DFT results

When Hf<sub>0.5</sub>Zr<sub>0.5</sub>O<sub>2</sub> in the polar orthorhombic Pca2_1 structure with Gd replacing 6.25% and Ti replacing 3.12% of the cations, charge-balanced by vacancies on 1.56% of the O sites (zero stress, single Zr<sub>15</sub>Hf<sub>14</sub>Gd<sub>2</sub>TiO<sub>63</sub> SQS, single domain, axis 1 ∥ long axis, axis 3 ∥ P (fluorite reference)) is calculated with DFT-r2SCAN (remark: not checked against measurements; uncertain, as one strain is very soft), the piezoelectric strain coefficient d<sub>31</sub> is -5.7 pm/V, the piezoelectric strain coefficient d<sub>32</sub> is -2.2 pm/V, the piezoelectric strain coefficient d<sub>15</sub> is -4.2 pm/V and the piezoelectric strain coefficient d<sub>24</sub> is 8.9 pm/V.